First-principles data

HSE06 ΔSCF on r2SCAN geometries predicts that an O atom (neighbours Zn at 1.94 Å (which has 4 O), Zn at 2.00 Å (4 O), In at 2.14 Å (5 O), Zn at 2.18 Å (4 O); 2.32 Å from the defect) at an O vacancy holding two H (charge 0; as two H on metals; the missing O was bonded to 3 In and 1 Zn; nearest metals In at 2.0 Å, Zn at 2.3 Å, In at 2.5 Å, In at 2.5 Å and Zn at 2.6 Å) in amorphous In-Ga-Zn-O (In:Ga:Zn = 2:1:3) (remark: not checked against measurements; a learned potential made the glass) has an O 1s core-level binding energy shift relative to the O average in the defect-free film of -0.43 eV.